With r²SCAN, we obtain for a Ga atom (bonded to 4 O; 3.64 Å from the defect) at an O vacancy holding two H (charge 0; as two H on metals; the missing O was bonded to 1 Ga and 3 Zn; nearest metals Zn at 1.7 Å, Zn at 1.9 Å, Zn at 1.9 Å, Ga at 2.4 Å and In at 3.5 Å) in amorphous InGaZnO_x (In/Ga/Zn molar ratio 1/2/1) (remark: not checked against measurements; a learned potential made the glass; includes a lasting rearrangement of the glass; with the core hole its sign may differ) an initial-state chemical shift of the Ga 1s binding energy from its mean in the defect-free film of 0.18 eV and an initial-state Ga 1s core-level binding energy shift relative to the same atom in the defect-free structure of 0.01 eV.
Calculations on gaseous SnH2(C2H4) (name: (ethylene)dihydridotin) with binary-encounter-Bethe (BEB) theory on Hartree-Fock orbitals with an ωB97M-V threshold (remark: not checked against measurements) yield a total electron-impact ionization cross section at 10 eV of 0.727 Å², a total electron-impact ionization cross section at 12 eV of 1.69 Å², a total electron-impact ionization cross section at 15 eV of 3.31 Å², a total electron-impact ionization cross section at 20 eV of 5.70 Å², a total electron-impact ionization cross section at 30 eV of 8.76 Å² and a total electron-impact ionization cross section at 50 eV of 10.6 Å².
Calculations on Ga on Al's site in zinc-blende AlAs (F-43m) (neutral, 1e20 defects/cm³) with PBEsol (partly with r2SCAN force constants) + T-matrix and Boltzmann transport (remark: the same calculation in r2SCAN missed its lab check) yield an average rate of phonon scattering by defects at 0.5 THz from bond-stiffness changes alone of 0.00026 ns⁻¹, an average rate of phonon scattering by defects at 1 THz from bond-stiffness changes alone of 0.0056 ns⁻¹, an average rate of phonon scattering by defects at 1.5 THz from bond-stiffness changes alone of 0.041 ns⁻¹, an average rate of phonon scattering by defects at 2 THz from bond-stiffness changes alone of 0.25 ns⁻¹, an average rate of phonon scattering by defects at 3 THz from bond-stiffness changes alone of 1.8 ns⁻¹ and an average rate of phonon scattering by defects at 4 THz from bond-stiffness changes alone of 0.81 ns⁻¹.
With r2SCAN + spin-orbit coupling, we obtain for TiRhSi (Pnma) (r2SCAN structure, axes b < a < c) a ⟨v_F⟩ of 2.18 ×10⁵ m/s.
Calculations on He migration by the interstitial mechanism in NiSi (Pnma) (on the way He takes a site of Si and pushes that atom out) with r²SCAN (remark: not checked against measurements) yield a migration energy E_m along [010] excluding zero-point energy of 0.85 eV and an energy barrier to diffusion along [010] with zero-point correction of 0.80 eV.
With r2SCAN on r2SCAN+rVV10 geometries, we obtain for a Cl atom (in Cl2Sn; bonded to Sn) of reacted SnCl4 (split into Cl2Sn (on Ru) and 2 × Cl (on Al and Ru)) on clean (110) surface of RuAl (adsorbed at a surface density of 1.00 × 10¹⁴ per cm²) (remark: other products may be lower) an atoms-in-molecules (AIM) charge on Cl in the ground state of -0.56 e.
Calculations on the H-transfer step from adsorbed CCHOH to the Ir(111) surface, CCHOH* → CCHO* + H* with rev-vdW-DF2 yield an O–H distance in the transition state, breaking bond of 1.35 Å, a TS imaginary mode frequency with a frozen slab (absolute value) of 1148 cm-1, a net charge on the adsorbate at the saddle point (Bader partitioning) of -0.17 e and a ZPE correction to E_a,fwd of -0.17 eV.
Calculations on the reaction 1/2 H2(g) → H(surface) on rearranged, otherwise bare β-Ga₂O₃(010) slab with H adatoms at an areal density of 2.9 nm⁻² (surface area of 1.37 nm² per cell) with rev-vdW-DF2//r2SCAN+rVV10 (remark: not checked against measurements; a rebuilt layer, which a real surface needn't reach) yield a mean energy change of the reaction on going from zero to this coverage of -0.63 eV.
With RPBE//rev-vdW-DF2, we obtain for the reaction Ni(iPr-amd)2* → Ni(iPr-amd)* + iPr-amd* on Si-terminated NiSi2(111) (iPr-amd: N,N'-diisopropylacetamidinate) (remark: this method puts whole depositions too far uphill) a reaction energy with each species adsorbed separately of -2.35 eV.
Calculations on an O atom (neighbours Zn at 1.94 Å (which has 4 O), In at 2.13 Å (5 O), In at 2.27 Å (4 O), In at 2.38 Å (5 O); 3.78 Å from the defect) at an O vacancy (charge 0; the missing O was bonded to 2 In and 1 Ga; nearest metals In at 2.0 Å, In at 2.4 Å, Ga at 2.6 Å, Zn at 3.1 Å and In at 3.8 Å) in amorphous In-Ga-Zn oxide (In:Ga:Zn = 1:1:2) with LAK on r2SCAN geometries (remark: such values missed their lab check; a learned potential made the glass) yield an oxygen-17 quadrupolar coupling C_Q of 1.88 MHz and an electric field gradient asymmetry parameter of 0.53.
Calculations on the reaction Si2H6(g) → Si2H5* + H* (dissociative adsorption) at the two atoms of one dimer (bare Si and bare Si) on clean Si(001)-(2×1) with one top-layer As neighbour that is not bonded to the reaction site, at the nearest like site (A = 2.36 nm² per surface cell) with rev-vdW-DF2//r2SCAN+rVV10 (remark: not checked against measurements) yield an E_ads of the unreacted molecule (negative = bound) of -0.58 eV and a reaction energy from separated reactants to product of -2.38 eV.
Calculations on an O atom (bonded to 3 In and 1 Zn at 1.97 to 2.50 Å) in amorphous InZnO_x (In/Zn = 1/1) (melt-quench model no. 1, without defects) with LAK on r2SCAN geometries (remark: such values missed their lab check; a learned potential made the glass) yield an oxygen-17 quadrupolar coupling C_Q of -2.24 MHz.
With detailed balance with unit sticking on optB88-vdW//rev-vdW-DF2, we obtain for CH₃Br* on Al/Sc-terminated Al₃Sc(111) (remark: the same calculation in rev-vdW-DF2 missed its lab check on binding energies) a log10 of the rate constant for desorption in s⁻¹ at 200 °C of 8.0, a log10 of the rate constant for desorption in s⁻¹ at 300 °C of 9.2 and a log10 of the rate constant for desorption in s⁻¹ at 400 °C of 9.9.
Calculations on the aqueous cleavage of the In-O bond of In(OH)2(H2O)-OSn(OH)3 (a cluster model of an oxide of In, Ga, Zn or Sn, such as IGZO or ITO) by F⁻ (3 further explicit waters, etchant at 1 mol/L, a path on which the metal first binds the new group) with LC-ωPBE-D3(BJ)/SMD//B3LYP-D4 (remark: this method missed its lab check; the change with temperature is unreliable; the metal has fewer neighbors than in many solids, so may react far more easily than its film; the metal may hold too few waters; ωB97M-V's barriers on metals are below measured ones; forms with a further bridge, which can be much lower, were left out) yield a log10 of the Eyring rate constant per bond (s⁻¹) at 80 °C and 1 M etchant of 8.1.
Calculations on a free pair of neutral magnesium and technetium atoms (energies in the center-of-mass system, collision at zero impact parameter, lowest state found) with scalar-relativistic MP2 (remark: not checked against measurements) yield a minimum approach distance at an energy of 1 eV of 2.148 Å, a minimum approach distance at an energy of 3 eV of 1.836 Å, a minimum approach distance at an energy of 10 eV of 1.543 Å, a minimum approach distance at an energy of 30 eV of 1.272 Å, a minimum approach distance at an energy of 1000 eV of 0.503 Å and a minimum approach distance at an energy of 3000 eV of 0.3321 Å.
With PBEsol + Landauer transport, we obtain for the aluminum-containing Σ = 5 (001) twist boundary in face-centred cubic Rh (substitutional at Rh site, 2.77 solute atoms/nm²) (remark: the same calculation in r2SCAN missed its lab check on pure metals' clean boundaries; may not be converged) an increase in resistance-area product over the clean boundary of 0.103 fΩ m², an area-normalized resistance of 0.525 fΩ m², an average reflection probability R of 55.3 % and an area-normalized Landauer conductance of 1.055 ×10¹⁵ S/m².
With PBE0-D3(BJ), we obtain for the gas-phase reaction YCp2Et → YCp2 + Et (remark: not checked against measurements) a BDE at 298 K of 266.5 kJ mol⁻¹ and an entropy change of the reaction at 298 K and 1 bar of 185 J/(mol K).
Calculations on the polar Pca2₁ phase of Hf₀.₅Zr₀.₅O₂ with 6.25 cat.% Ga and compensating vacancies on 1.56% of O sites (lattice-matched to the polar phase's (001) plane under +2% biaxial strain, own minimum-energy orientation, cation disorder from a single Hf₁₅Zr₁₅Ga₂O₆₃ SQS) with r²SCAN (remark: not checked against measurements) yield a ΔE relative to the polar Pca2_1 film of -12.8 meV per formula unit.
With HSE06 (relaxed in HSE06), we obtain for interstitial molecular O₂ in low-density amorphous InGaZnO₄ (ρ = 4.75 g/cm³) (E_F = E_CBM, with respect to O₂(g), site bordering a void, geometry at charge 0: spin-triplet O₂, both O atoms without metal bonds) (remark: a learned potential made the glass; not checked against measurements, and a related check on crystals missed; without dispersion; one site in one model) a defect formation energy, q = 0 of -0.03 eV, a defect formation energy, q = -1 of -0.95 eV and a defect formation energy, q = -2 of -1.13 eV.
Calculations on the gas-phase dissociative electron attachment e⁻ + HfOF2 → HfF2 + O⁻ with B2GP-PLYP-D3(BJ)//ωB97X-D3(BJ) (remark: not checked against measurements; the spin-orbit correction may lower a closed shell slightly too much) yield a thermochemical threshold at 0 K of 5.54 eV.
Calculations on the gas-phase dissociative electron attachment e⁻ + TiCp2Cl → TiCpCl + Cp⁻ with PBE0-D3(BJ)//ωB97X-D3(BJ) (remark: not checked against measurements) yield a thermochemical threshold at 0 K of 1.84 eV.
With r²SCAN, we obtain for t-ZrO₂:La (P42/nmc) with 6.25% La on the cation sublattice and 1.56% charge-compensating V_O on the O sublattice (lattice-matched to the polar phase's (111) plane under +2% biaxial strain, own minimum-energy orientation, cation disorder from a single Zr₃₀La₂O₆₃ SQS) (remark: not checked against measurements; the tetragonal cell is distorted, and is tetragonal only on average) a shortest pseudocubic lattice parameter of 5.156 Å, a second-longest pseudocubic lattice parameter of 5.179 Å and a length of the longest pseudocubic cell edge of 5.284 Å.
Calculations on a free pair of neutral chlorine and bismuth atoms (energetically most favorable electronic state identified) with scalar-relativistic r2SCAN yield an ε_HOMO(R = 0.7 Å) of -3.53 eV, an ε_HOMO(R = 0.8 Å) of -3.47 eV, an ε_HOMO(R = 0.9 Å) of -3.51 eV, an ε_HOMO(R = 1 Å) of -3.61 eV, an ε_HOMO(R = 1.1 Å) of -3.73 eV and an ε_HOMO(R = 1.2 Å) of -3.83 eV.
With ωB97M-V//ωB97X-D3(BJ), we obtain for gaseous MoCl(CO)4 (name: tetracarbonylchloromolybdenum) a Mo 4d character of the orbital vacated on vertical ionization of 56 %, an O 2p character of the orbital vacated on vertical ionization of 16 %, a Cl 3p character of the orbital vacated on vertical ionization of 12 %, a C 2p character of the orbital vacated on vertical ionization of 12 % and a r_rms of the orbital vacated on vertical ionisation of 1.9 Å.